- TaC in Fm-3m, interstitial Br, Br takes a site of C and pushes that atom out, under 1 bar each of HBr and H2, if no compound forms: r²SCAN (remark: not checked against measurements; the small cell strains the interstitial, raising its energy) common logarithm of the equilibrium Br-to-host atom ratio in solid solution at 100 °C -153.6, common logarithm of the equilibrium Br-to-host atom ratio in solid solution at 400 °C -87.3, common logarithm of the equilibrium Br-to-host atom ratio in solid solution at 800 °C -56.5
- orthorhombic rhodium silicide in #62, Brᵢ defect, Br takes a site of Si and pushes that atom out, under 1 bar of Br2, if no compound forms: RPBE on rescaled r²SCAN geometries (remark: not checked against measurements; the lowest interstitial has a host atom off its site, which may take a high barrier to reach; the small cell strains the interstitial, raising its energy) common logarithm of the equilibrium Br-to-host atom ratio in solid solution at 100 °C -82.6, common logarithm of the equilibrium Br-to-host atom ratio in solid solution at 400 °C -47.8, common logarithm of the equilibrium Br-to-host atom ratio in solid solution at 800 °C -31.6
- cubic purple gold in #225, Brᵢ defect, under 1 bar each of HBr and H2, if no compound forms: r²SCAN+rVV10 on rescaled r²SCAN geometries (remark: not checked against measurements; the lowest interstitial has a host atom off its site, which may take a high barrier to reach; in the undisturbed crystal it would dissolve less, bind to vacancies much more strongly and perhaps move faster) common logarithm of the equilibrium Br-to-host atom ratio in solid solution at 100 °C -49.7, common logarithm of the equilibrium Br-to-host atom ratio in solid solution at 400 °C -29.4, common logarithm of the equilibrium Br-to-host atom ratio in solid solution at 800 °C -19.9
- orthorhombic titanium monosilicide in #62, Brᵢ defect, Br takes a site of Si and pushes that atom out, under 1 bar each of HBr and H2, if no compound forms: r²SCAN (remark: not checked against measurements; the lowest interstitial has a host atom off its site, which may take a high barrier to reach; in the undisturbed crystal it would dissolve less, bind to vacancies more strongly and perhaps move faster; the small cell strains the interstitial, raising its energy) common logarithm of the equilibrium Br-to-host atom ratio in solid solution at 100 °C -101.5, common logarithm of the equilibrium Br-to-host atom ratio in solid solution at 400 °C -58.6, common logarithm of the equilibrium Br-to-host atom ratio in solid solution at 800 °C -38.6